{"formula": "orthorhombic Al4P3As", "sg": "Pmm2, no. 25", "case": "Ge at the Al position (next to 4 P), 1 in every 16 substituted", "xc": "r2SCAN+rVV10", "remark": "doubtful: the moment doesn't fit the electron count, so bands are partly filled on this k-mesh", "net spin magnetisation per cell [Bohr magnetons]": 0.731, "maximum local spin moment [Bohr magnetons]": 0.101}
{"formula": "hexagonal LiBaSb", "sg": "P63/mmc, no. 194", "case": "neutral Ba vacancy defect, 24 atoms per supercell", "xc": "HISS", "remark": "doubtful", "net spin magnetisation per cell [Bohr magnetons]": 0.500, "maximum local spin moment [Bohr magnetons]": 0.139}
{"formula": "trigonal AgCuF6", "sg": "P312, no. 149", "case": "neutral F vacancy defect, 24 atoms per supercell", "xc": "r²SCAN", "net spin magnetisation per cell [Bohr magnetons]": 1, "maximum local spin moment [Bohr magnetons]": 1.052}
{"formula": "NaMgCuF6", "sg": "P312", "case": "neutral F vacancy, 27-atom cell", "xc": "GGA-PBEsol", "net spin magnetisation per cell [Bohr magnetons]": 5, "maximum local spin moment [Bohr magnetons]": 1.087}
{"formula": "sulphotsumoite (Bi3Te2S)", "case": "Cr at the Bi position (next to 3 Bi), 1 in every 18 substituted", "xc": "r2SCAN+D3(BJ)", "remark": "doubtful: the moment doesn't fit the electron count, so bands are partly filled on this k-mesh", "net spin magnetisation per cell [Bohr magnetons]": 3.444, "maximum local spin moment [Bohr magnetons]": 3.941}
{"formula": "trigonal Ga4Al4Se7S", "sg": "P3m1, no. 156", "case": "neutral Se on the Ga site (site 1 of 4), 48 atoms per supercell", "xc": "r2SCAN+D3(BJ)", "net spin magnetisation per cell [Bohr magnetons]": 1, "maximum local spin moment [Bohr magnetons]": 0.279}
{"formula": "scheelite-type hafnium germanate", "case": "W at the Ge position, 1 in every 4 substituted", "xc": "r²SCAN", "net spin magnetisation per cell [Bohr magnetons]": 2, "maximum local spin moment [Bohr magnetons]": 0.977}
{"formula": "wurtz-stannite Ag2CdSiS4", "case": "Ga at the Cd position, 1 in every 4 substituted", "xc": "r2SCAN+rVV10", "net spin magnetisation per cell [Bohr magnetons]": 0.965, "maximum local spin moment [Bohr magnetons]": 0.231}